DFT results

RPBE//rev-vdW-DF2 run on splitting of CH3CH* into CH3* and CH* on the tetragonal WSi2(112) surface with silicon as the outermost layer (remark: the surface itself rearranges) finished: activation barrier relative to the adsorbed reactant = 1.87 eV
ωB97M-V//ωB97X-D3(BJ) run on the gas-phase ligand exchange SiHCl3 + Al(N(CH3)2)3 → SiCl3N(CH3)2 + AlH(N(CH3)2)2 finished: Eckart tunnelling factor κ at 100 °C for the highest TS = 1, Eckart tunnelling factor κ at 200 °C for the highest TS = 1, Eckart tunnelling factor κ at 300 °C for the highest TS = 1, Eckart tunnelling factor κ at 400 °C for the highest TS = 1
ωB97M-V//ωB97X-D3(BJ) run on electron-attachment-induced cleavage of vapor-phase WCl5(NCO) into neutral WCl4(NCO) and the atomic chlorine anion (remark: not checked against measurements; far from the other functionals) finished: 0 K thermochemical threshold energy = -1.63 eV
r²SCAN+rVV10 run on amorphous SiO2 surface bearing 4.1 OH groups per nm², reaction O-[C4H12NSi]* + HfI4 → O-HfI3* + [C4H12NSi]I at a full inhibitor layer of bis(dimethylamino)dimethylsilane (bound by SiMe2(NMe2)2 + H* → SiC4H12N* + C2H7N; 2.1 per nm²), less one molecule per cell,, 1.45 nm² cell (remark: one patch of a glass that a learned potential made; the reference layer relaxed to a lower form; the slab has a lower form) finished: reacting Si–I bond distance at the saddle point = 3.14 angstrom, reacting Hf–O bond distance at the saddle point = 2.21 angstrom, reacting Si–O bond distance at the saddle point = 2.21 angstrom, reacting Hf–I bond distance at the saddle point = 2.83 angstrom
r²SCAN ΔSCF run on a-InGaZnO4, Ga atom (neighbours O at 1.79, 1.85 and 1.89 Å; H at 1.61 Å; nearest metal Ga at 2.99 Å; 1.61 Å from the defect) at an O vacancy holding one H (charge +1; as H on metal; the missing O was bonded to 1 In, 1 Ga and 2 Zn; nearest metals Ga at 1.9 Å, Zn at 2.3 Å, Zn at 2.4 Å, In at 2.5 Å and Zn at 3.2 Å) (remark: not checked against measurements; a learned potential made the glass; without the cell's charged background, about 0.2 eV higher per unit of positive charge) finished: gallium 2p core-level binding energy minus its mean value in the film without defects = -0.09 eV
LAK on r²SCAN geometries run on amorphous phase of In-Ga-Zn-O with 2:1:1 cation stoichiometry, O atom (neighbours Ga at 1.83 Å (which has 4 O), Zn at 2.04 Å (4 O), In at 2.13 Å (5 O), Zn at 2.32 Å (4 O); 2.01 Å from the defect) at an O vacancy (charge +2; the missing O was bonded to 1 In, 1 Ga and 2 Zn; nearest metals Zn at 1.9 Å, In at 2.4 Å, Zn at 2.8 Å, Ga at 2.8 Å and Ga at 3.6 Å) (remark: such values missed their lab check; a learned potential made the glass; includes a lasting rearrangement of the glass; the sign means little, as η is near 1) finished: ¹⁷O QCC (C_Q) = 2.32 MHz, EFG tensor asymmetry = 1
ωB97M(2) with measured sublimation enthalpies run on the reaction MoO2Cl2(g) + 3 SiH4(g) → Mo(s) + SiCl2(g) + 2 SiH3OH(g) + 2 H2(g) (remark: the same calculation in ωB97M-V missed its lab check) finished: ΔH_298K for the reaction = -1.62 eV
binary-encounter-Bethe (BEB) theory on Hartree-Fock orbitals with an ωB97M-V threshold run on gaseous LaCl3(NHMe2), name: trichloro(dimethylamine)lanthanum (remark: not checked against measurements; Hartree-Fock's electronic state may differ from DFT's) finished: total electron-impact ionization cross section Q_ion(12 eV) = 0.558 Å², total electron-impact ionization cross section Q_ion(15 eV) = 3.52 Å², total electron-impact ionization cross section Q_ion(20 eV) = 8.50 Å², total electron-impact ionization cross section Q_ion(30 eV) = 15.2 Å², total electron-impact ionization cross section Q_ion(50 eV) = 20.9 Å², total electron-impact ionization cross section Q_ion(70 eV) = 22.0 Å²